DFT results

orthorhombic Al2SiO5 (space group Cmcm) | DFT (PBEsol) | ΔE (vs. P-1 phase) 75.31 meV/atom
η2-CuAl | SevenNet-0 (machine-learned potential) | ΔE (vs. P-1 phase) 0.00 meV/atom